Computed values

We ran DFT-r2SCAN on an In atom (bonded to 5 O at 2.03 to 2.54 Å) in a-InGaZnO4 (low density, 5.24 g/cc) (quenched structure 8, no defects) (remark: such values missed their lab check, which had only other elements; a learned potential made the glass) and found that its ¹¹⁵In NQCC (C_Q) is -261 MHz and its asymmetry parameter of the nuclear quadrupole interaction is 0.88.